ZrCoGe2Si2 [R3m, no. 160] / MACE-MPA-0 (machine-learned potential) / elastic stiffness coefficient c44: 84.04 GPa / Poisson's ratio νH in the Hill approximation: 0.290 / polycrystalline longitudinal sound velocity: 5.702 km/s / polycrystalline transverse sound velocity: 3.102 km/s / Debye characteristic temperature from elastic data: 404.8 K
Al3P2As [Cm] / MACE-MPA-0 (machine-learned potential) / cell volume per atom: 21.6 Å3/atom
Fe3CoPdAu [Amm2] / EAM (force field) / cell volume per atom: 13.0 Å3/atom
Li2TaNbO6 [Fm-3m, no. 225] / revTPSS / cell volume per atom: 12.5 Å3/atom
Li4NiPdAs4 [C2/m], +1% biaxial strain in the (001) plane, other dimensions held / PET-OMAD-S (machine-learned potential) / elastic strain energy: 1.445 meV/atom / average in-plane stress (tensile positive): 1.315 GPa
Fe3N [P6322, no. 182], +2% biaxial strain in the (11-20) plane, other dimensions held / MACE-MPA-0 (machine-learned potential) / elastic strain energy: 9.438 meV/atom / average in-plane stress (tensile positive): 7.104 GPa
CdGeSb2Te5 [P3m1, no. 156], -0.75% biaxial strain in the (0001) plane / rev-vdW-DF2 / cell volume per atom: 30.1 Å3/atom
InGa5Te5Se, sheet / DFT (r2SCAN) (remark: doubtful) / electron affinity χ: 3.90 eV